First-principles data

A C atom (in C9H24HfN3; bonded to 3 H and C; one of 3 alike) of the adsorbed product of the step O-H* + Hf(NEtMe)4 → O-Hf(NEtMe)3* + HNEtMe on hydroxylated monoclinic ZrO2(-111), with 4.5 bridging OH per nm² (coverage 0.75 per nm²) was studied in r2SCAN on r2SCAN+rVV10 geometries (remark: the product may have lower forms), where its initial-state Bader charge of C (no core hole) equals -0.05 e, its Bader atomic charge q(C) in the core-hole final state, hole charge counted equals -1.09 e, its adsorbate's uptake of Bader electrons in response to core ionisation (overstates the charge transfer) equals 0.14 and its difference between the highest and lowest initial-state C 1s shifts of like atoms equals 0.30 eV.

a Pbcn Hf0.5Zr0.5O2 (111) slab in vacuum (3 cation layers) (indexed on a 4.9 × 5.7 × 5.2 Å cell, Hf and Zr in alternate planes, bare) was studied in r2SCAN on r2SCAN+rVV10 geometries (remark: not checked against measurements), where its polymorph energy of the bulk from which the slab was cut, measured from the monoclinic (P21/c) bulk equals 107.4 meV per cation.

N_i in hexagonal GaN (in its lowest form at each charge) was studied in DD-r2SCAN (remark: not checked against measurements), where its defect relaxation volume in charge state -1 at E_F = E_VBM equals 12.3 Å³, its defect relaxation volume in charge state -1 at E_F = E_CBM equals 6.2 Å³, its dΔE_f/dε for (001) in-plane biaxial strain (positive in tension), q = -1, ε_F = 0 at the VBM equals -278 meV/%, its minimum ∂E_form/∂ε over orientations, uniaxial tension along [100] with lateral relaxation, charge state -1, Fermi level at E_v equals -132 meV/% and its strain coefficient of the formation energy (tension positive) for uniaxial loading along [100] with free lateral relaxation, most positive over orientations, charge -1, Fermi level at E_V equals -16 meV/%.

Within harmonic transition-state theory on rev-vdW-DF2, the dissociation of adsorbed BH3 into adsorbed BH2 and H on W(110) (remark: this method missed its lab check on barriers) is found to have a log10 k_fwd (s⁻¹) at 200 °C of 10.0, a log10 k_fwd (s⁻¹) at 300 °C of 10.7, a log10 k_fwd (s⁻¹) at 400 °C of 11.2, a 300 °C reverse rate constant per site at unit coverages, log10(k/s⁻¹) of 7.6 and a log10 of the reaction probability per incident gas molecule at 300 °C of 0.0.

Within DFT-r2SCAN, a Σ19 (116)[1-10] symmetric tilt bicrystal of bcc Mo with Cl at the grain boundary (interstitial, 1.63 solute atoms per nm²) is found to have a shortest Cl-Mo contact of 2.41 Å, a Bader charge of the Cl solute of -0.88 e and a normal expansion relative to the clean grain boundary of 0.14 Å.

Within rev-vdW-DF2//r2SCAN+rVV10, the reaction PH3(g) → PH2* + H* (dissociative adsorption; PH2 goes to the Si atom and H to the P atom) at the two atoms of one dimer (bare Si and bare P) on clean Si(001) 2×1 (2.36 nm² cell) (remark: not checked against measurements; the adsorbed state is at another site) is found to have an adsorption energy prior to reaction, negative for binding of -1.06 eV.

the reaction AlH(CH3)2Cl* → AlH(CH3)Cl* + CH3* on Al-terminated RuAl(100) was studied in rev-vdW-DF2 (remark: a lower path, on which other bonds change too, may exist), where its transition-state Al–C bond length for the bond being broken equals 3.09 Å, its magnitude of the imaginary vibrational wavenumber at the saddle point, slab kept rigid equals 145 1/cm, its net adsorbate charge at the transition state from Bader analysis equals -1.08 e and its ZPVE correction to the forward barrier height equals -0.04 eV.

Within rev-vdW-DF2, the dissociation step acacH(ad) → acac(ad) + H(ad) on the Rh(111) facet (Hacac: acetylacetone (enol), acac: acetylacetonate) (remark: not checked against measurements) is found to have a ΔE_r (each adsorbed species calculated separately) of -0.11 eV.

the ligand-exchange pathway from Nb(CH3)3Cl2 + Si2H6 to NbH(CH3)2Cl2 + CH3SiH2SiH3 in the gas phase was studied in r2SCAN-D4//ωB97X-D3(BJ) (remark: not checked against measurements), where its enthalpy of reaction at 298 K equals -5.8 kJ/mol.

the reaction of the OH⁻ ion with SiH2(GeH3)-H (a cluster model of SiGe) in water that breaks the Si-H bond (3 further explicit waters, etchant at 1 mol/L, an alternative to the lowest path found, associative path) was studied in DLPNO-CCSD(T)/CBS//B3LYP-D4 plus ωB97M-V/SMD solvation (remark: this method missed its lab check), where its maximum Gibbs energy rise from the reactants or any minimum to a later transition state at 25 °C equals 92.3 kJ/mol.

Within DFT-r2SCAN, one impact of a neutral 5 eV Cl atom on bare (100) face of Si with tilted dimers in p(2×2) periodicity (incident along the normal, aimed at a point 0.1 Å from the highest Si atom, on a line that passes 0.10 Å from Si at the top and 1.82 Å from Si 1.4 Å below the top, slab at 0 K, at the moment of the greatest force on the projectile) (remark: not checked against measurements; one trajectory, not a mean) is found to have a P.E. w.r.t. the resting slab and a non-interacting projectile of 0.25 eV.

Within r2SCAN ΔSCF on r2SCAN+rVV10 geometries, a surface O atom (bonded to H and 2 Zn, and to Mg of the adsorbate; 0.3 Å below the adsorbate-free surface's top heavy atom; one of 2 alike) beside intact adsorbed MgCp2 on amorphous InGaZnO4 with 6.9 OH groups/nm² (coverage 0.86 per nm²) (remark: its lab check passed, but had no case like this; one small patch, and a learned potential made the glass; the surface is metastable, as it has a lower form; partly dissociated, with a bond stretched by over 18%; a bond of the surface opens) is found to have an O 1s binding energy (referenced to the vacuum level of the adsorbate-free surface, calibrated to one measured line) of 536.40 eV, an O 1s binding energy shift relative to the substrate peak of 1.85 eV, an O 1s XPS shift due to initial-state effects, measured from the substrate's own peak of 0.56 eV and a final-state component of the O 1s CLS (referenced to the substrate line) of 1.29 eV.

the gas-phase silylation RhCp(CO)2 + SiH4 → Rh(SiH3)(CO)2 + CpH was studied in r2SCAN-D4//ωB97X-D3(BJ) (remark: not checked against measurements), where its enthalpy of reaction at 298 K equals 135.3 kJ/mol.

ZrO2:Si (Pca2₁, Si on 6.25% of cation sites) (clamped to the polar phase's (111) plane at -1% biaxial strain, in its own lowest orientation, one quasi-random Zr30Si2O64 cell) was studied in r2SCAN+rVV10, where its ECN(Si) equals 4.9, its average bond length l_av of Si equals 1.735 Å, its ECN(Zr) equals 6.4, its average bond length l_av of Zr equals 2.126 Å, its ECN(O) equals 3.0 and its average bond length l_av of O equals 2.079 Å.

An O atom (of a hydroxyl; neighbours Zn at 1.94 Å (which has 4 O), In at 2.13 Å (6 O), In at 2.31 Å (5 O); H at 1.046 Å; 1.05 Å from the defect) at interstitial H (charge +1; as a hydroxyl; nearest metals Zn at 2.3 Å, Zn at 2.4 Å, In at 2.6 Å, In at 2.6 Å and In at 2.8 Å) in non-crystalline In–Ga–Zn oxide with [In]:[Ga]:[Zn] = 3:1:2 was studied in DFT-r2SCAN (remark: not checked against measurements; a learned potential made the glass; without the cell's charged background, about 0.2 eV higher per unit of positive charge; with the core hole its sign may differ), where its initial-state oxygen 1s core-electron binding energy minus its mean value in the film without defects equals 0.62 eV and its O 1s BE shift (initial state only, same atom, defective minus pristine) equals 1.17 eV.

a capacitor stack at 0 V (film: wurtzite AlN (0001), both electrodes: Re (0001)) (8 cation planes thick, hcp Re strained to fit the film, abrupt single-domain model, planes counted from the interface that the polarization points away from) was studied in r2SCAN+rVV10 (remark: not checked against measurements), where its out-of-plane polar offset Δz(cation–anion) at cation plane 7 equals 0.59 Å and its out-of-plane polar offset Δz(cation–anion) at cation plane 8 equals 0.63 Å.

Within HSE06 ΔSCF on r2SCAN+rVV10 geometries, a C atom (in C4H10Al; bonded to 3 H and C; one of 2 alike) of the adsorbed product of the step O-H* + AlEt3 → O-AlEt2* + C2H6 on amorphous HfO2 with 6.7 OH groups/nm² (coverage 0.84 per nm²) (remark: its lab check passed, but had no case like this; one small patch, and a learned potential made the glass; the product may have lower forms) is found to have a C 1s binding energy (referenced to the vacuum level of the adsorbate-free surface, calibrated to one measured line) of 288.91 eV.

Within DFT-HSE06, C_Si in β-Si3N4 (charge +1, spin 1/2, about Cs symmetry, nucleus: N with 2 Si at 1.72 to 1.73 Å, with the most spin) is found to have a ¹⁴N HFC principal value A_ii (lowest in magnitude) of -12.1 MHz, an intermediate-magnitude principal value of the ¹⁴N hyperfine tensor of -12.9 MHz, an A(¹⁴N) principal value (largest in magnitude) of 99.6 MHz and a part of the ¹⁴N hyperfine constant a_iso due to core-electron spin polarization of -37.1 MHz.

wurtzite GaP, 180° domain wall, (10-10) wall plane (the zigzag inversion boundary IDB*) was studied in HSE06 on r2SCAN+rVV10 geometries (remark: not checked against measurements; small changes of the gap are unreliable), where its calculated bandgap energy (of a single domain, on the supercell's k-mesh) equals 2.13 eV, its calculated bandgap energy (with the walls, on the supercell's k-mesh) equals 2.14 eV, its ΔE_v (relative to single domain) equals -0.02 eV and its CBO relative to a single domain equals -0.02 eV.

Within r2SCAN+rVV10, the reaction Si-O + H2O → Si-OH + H-O of one molecule with one Si-O bond in Si2N2O glass (at one 1.67 Å bond picked for a low product, with the attacked Si bonded to 2 O and 2 N, and the leaving O to 2 Si at an angle of 89° to the bond) (remark: barely checked against measurements; a learned potential made the glass; probably about 0.2 eV too low, to judge by coupled cluster on molecules; the highest of 2 saddles) is found to have an E(TS) − E(free molecule) − E(empty glass) of 1.32 eV and an activation energy E_a from the lowest-energy pre-reaction state at the bond of 1.30 eV.

Within r2SCAN + a Boltzmann size-effect model, rocksalt TaC in Fm-3m ((110) top surface, current in that plane and perpendicular to [1-10], single crystal with fully diffuse surfaces) (remark: not checked against measurements; its bulk resistivity comes from a calculation that missed its lab check; the phonons aren't converged) is found to have a thin-film resistivity at 295 K and 5 nm thickness of 25.7 μΩ·cm, a thin-film resistivity at 295 K and 10 nm thickness of 23.3 μΩ·cm and a thin-film resistivity at 295 K and 20 nm thickness of 22.1 μΩ·cm.

Within DFT-r2SCAN, Y–Ga co-doped polar o-phase Hf0.5Zr0.5O2 (Pca2_1) with Y on 6.25% and Ga on 6.25% of cation sites, compensated by vacancies on 3.12% of O sites (stress-free, one quasi-random Hf14Zr14Y2Ga2O62 cell) (remark: not checked against measurements) is found to have a unit-cell parameter a of 5.269 Å, a b-axis length of 5.056 Å and a c of 5.108 Å.

(CH3)3CNH2* → CH3C(CH3)CH3* + NH2* on the Mo/N-terminated β-Mo2N(001) surface was studied in optB88-vdW//rev-vdW-DF2 (remark: the same calculation in rev-vdW-DF2 missed its lab check), where its activation barrier relative to the adsorbed reactant equals 1.30 eV and its transition-state energy referenced to the vapour-phase reactant equals -0.38 eV.

Within B2GP-PLYP-D3(BJ)//ωB97X-D3(BJ), gaseous Si(NHSiMe3) (name: (trimethylsilylamido)silicon) (remark: not checked against measurements; a ground state's spin is unsure) is found to have an electron affinity E(optimized neutral) − E(optimized anion) of 0.25 eV and a first VDE of the corresponding monoanion of 0.42 eV.

Si_i in diamond-cubic Ge in Fd-3m (charge +2, no free-carrier scattering, 1e20 defects/cm³) was studied in PBEsol (partly with r2SCAN force constants) + T-matrix and Boltzmann transport (remark: the same calculation in r2SCAN missed its lab check on dopants that give free carriers; from a small supercell, whose images affect the defect strongly; the host's gap nearly or wholly closes in this functional), where its mode-averaged phonon-defect scattering rate at 0.5 THz with only the interatomic force constants (IFCs) perturbed equals 0.013 ns⁻¹, its mode-averaged phonon-defect scattering rate at 1 THz with only the interatomic force constants (IFCs) perturbed equals 0.22 ns⁻¹, its mode-averaged phonon-defect scattering rate at 1.5 THz with only the interatomic force constants (IFCs) perturbed equals 5.1 ns⁻¹, its mode-averaged phonon-defect scattering rate at 2 THz with only the interatomic force constants (IFCs) perturbed equals 28 ns⁻¹, its mode-averaged phonon-defect scattering rate at 3 THz with only the interatomic force constants (IFCs) perturbed equals 37 ns⁻¹ and its mode-averaged phonon-defect scattering rate at 4 THz with only the interatomic force constants (IFCs) perturbed equals 310 ns⁻¹.

Within DFT-r2SCAN, an In dangling bond (backed by two P and one O) near the interface of Al2O3 on In-terminated InP(001) (0.5 Å into the InP from interface 1, the upper cation-terminated (001) face of InP against Al2O3, total charge +1, reaction: In-H + H in a bond of the channel → bare In + H2) (remark: one path at one site in one model; the bonds that change differ from those named; an end point may not be fully relaxed; the path dips below its start; not checked against measurements) is found to have an initial-state energy relative to an isolated neutral dangling bond, gas-phase H2 and a hole at the valence-band maximum of InP of -1.26 eV.

RhSn2 in I4/mcm (r2SCAN structure) was studied in HSE06 + Boltzmann transport with a constant mean free path (remark: not checked against measurements), where its [ρ(B) − ρ(0)]/ρ(0) (orbital, B ⊥ J, mean of three axes, Bλ = 100 T nm) equals 2.0 %, its [ρ(B) − ρ(0)]/ρ(0) (orbital, B ⊥ J, mean of three axes, Bλ = 1000 T nm) equals 51 %, its longitudinal orbital MR (three-axis average, field × mean free path = 100 T nm) equals 1.3 % and its longitudinal orbital MR (three-axis average, field × mean free path = 1000 T nm) equals 19 %.

An O atom (bonded to 2 Ga and 1 Zn; 3.35 Å from the defect) at an O vacancy (charge 0; the missing O was bonded to 2 In, 1 Ga and 1 Zn; nearest metals Ga at 1.6 Å, In at 1.8 Å, Zn at 2.3 Å, In at 2.7 Å and In at 3.5 Å) in non-crystalline In–Ga–Zn oxide with [In]:[Ga]:[Zn] = 5:1:6 was studied in DFT-r2SCAN (remark: not checked against measurements; a learned potential made the glass; with the core hole its sign may differ), where its initial-state oxygen 1s core-electron binding energy minus its mean value in the film without defects equals -0.21 eV and its O 1s BE shift (initial state only, same atom, defective minus pristine) equals -0.21 eV.

Within ωB97X-D3(BJ), gaseous TiMe4 (name: tetramethyltitanium) is found to have a ZPVE of 3.723 eV.

theta-CuAl2 in I4/mcm ((100) top surface, current in that plane and perpendicular to [001], single crystal with fully diffuse surfaces) was studied in r2SCAN + a Boltzmann size-effect model (remark: not checked against measurements; its bulk resistivity comes from a calculation that missed its lab check), where its thin-film resistivity at 295 K and 5 nm thickness equals 13.2 μΩ·cm, its thin-film resistivity at 295 K and 10 nm thickness equals 9.67 μΩ·cm and its thin-film resistivity at 295 K and 20 nm thickness equals 7.64 μΩ·cm.

A surface Ni atom (bonded to 4 Si, and to S of the adsorbate; 0.2 Å above the adsorbate-free surface's top heavy atom) beside intact adsorbed EtSH on clean NiSi(010) slab (Miller indices referred to the Pnma cell with b shortest) (coverage 0.89 per nm²) was studied in PBEsol ΔSCF on r2SCAN+rVV10 geometries (remark: its lab check passed, but had no case like this; the thin slab distorts; the surface is metastable, as it has a lower form; at best metastable, as a reacted form is lower), where its Ni 2p3/2 binding energy shift relative to the substrate peak equals -0.62 eV.

Within r2SCAN+rVV10, a freestanding HfO2 membrane with (101) faces and 6 cation layers, derived from the tetragonal P42/nmc polymorph (indexed on a 3.6 × 3.6 × 5.2 Å cell, bare, doped with 2 Sc for Hf and 1 O vacancy per 45 Å² cell, dopants in the outermost cation layer) (remark: not checked against measurements; includes the doped film's leaving its phase; the k-mesh can miss a band edge) is found to have an ionisation potential of the dopant-side surface of 6.80 eV, an ionization energy I of the face farther from the dopants of 4.83 eV, an EA (surface nearest the dopants) of 4.14 eV, a depth of the conduction band minimum below the vacuum level of the far face of 2.16 eV and a calculated bandgap energy (counting any surface states) of 2.67 eV.